compound & theory & remark & result \\
\hline
a vacancy of Sn in free-standing monolayer 1T-SnS2 & r2SCAN+rVV10 + spin-orbit coupling & the same atoms are lower as another defect; one charge is never the lowest in HSE06 (negative U); such values missed their lab check & charge-state transition level (+2/+1) referenced to the VBM 0.15 eV; charge-state transition level (+2/+1) under the CBM 1.81 eV; ε(+2/+1) − E$_{vac}$ -6.96 eV; charge-state transition level (+1/0) referenced to the VBM 0.35 eV; charge-state transition level (+1/0) under the CBM 1.60 eV; ε(+1/0) − E$_{vac}$ -6.76 eV \\
Sc_Mo in free-standing monolayer 2H-MoSe$_{2}$ & r2SCAN+rVV10 + spin-orbit coupling & its spin or shape changed in this method; such values missed their lab check & charge-state transition level (0/-1) referenced to the VBM 0.65 eV; charge-state transition level (0/-1) under the CBM 0.81 eV; ε(0/-1) − E$_{vac}$ -4.83 eV; charge-state transition level (-1/-2) referenced to the VBM 1.52 eV; charge-state transition level (-1/-2) under the CBM -0.05 eV; ε(-1/-2) − E$_{vac}$ -3.96 eV \\